When Zn6S3SeTe2 (Pmm2) is calculated with Stillinger-Weber (force field) (remark: without LO-TO splitting), the highest-frequency Γ mode without LO–TO splitting is 440 cm-1.
When NbW₃CN₃ (P3m1, trigonal) is calculated with DFT (PBE), the density of electronic states g(E) within roughly 0.2 eV on either side of the Fermi level is 0.383 states/eV per atom.